First-principles data

When the Ti_Mg-V_Mg associate in MgO (charge +2, spin 1, about C2v symmetry, nucleus: Mg with 6 O at 2.06 to 2.13 Å, 2.13 Å from the atom with the most spin) is calculated with DD-PBE0 on HSE06 geometries (remark: HSE06, which gave the structure, may spread the hole too far), the CQ(²⁵Mg) is -3.12 MHz and the atomic spin population (Voronoi partitioning) is -0.008 electrons.